compound, case, method, remark, length of the new Mo-H bond in the product [Å]
amorphous WO₃ with 4.1 OH/nm² (native-oxide model for W) after O-H* + MoO₂Br₂ → O-MoO₂Br* + HBr, "reaction MoO2Br* + H2 → MoHO2* + HBr, 1.46 nm² cell", r2SCAN+rVV10, one patch of a glass that a learned potential made, 1.71